Computed values

Task: estimate the DFT-r2SCAN result for GaSb (gallium antimonide) (space group F4̄3m, no. 216) (stretched equally in all directions within (110), thickness unconstrained).
Answer: length of the most stretched Ga–Sb bond at 0% biaxial strain 2.657 Å, length of the most stretched Ga–Sb bond at 0.8% biaxial strain 2.672 Å, length of the most stretched Ga–Sb bond at 2% biaxial strain 2.697 Å, length of the most stretched Ga–Sb bond at 4% biaxial strain 2.741 Å, length of the most stretched Ga–Sb bond at 6% biaxial strain 2.787 Å and length of the most stretched Ga–Sb bond at 8% biaxial strain 2.833 Å